First-principles data

r²SCAN gives the (112) surface of IrCaSi<sub>3</sub> in I4mm a surface energy of 1.25 J/m2.